Calculated properties

Ti3Rh12Sn in P4/mmm, no. 123 | DFT (r2SCAN) | unscreened intraband plasma energy: 4.59 eV | lowest of the three principal unscreened plasma energies: 3.71 eV | lowest-energy plasmon: 10.01 eV | plasmonic FOM (−Re ε/Im ε) at 633 nm: 0.14 | solar absorptance αs (opaque): 32 % | visible transmittance T_vis at a film thickness of 10 nm: 11 %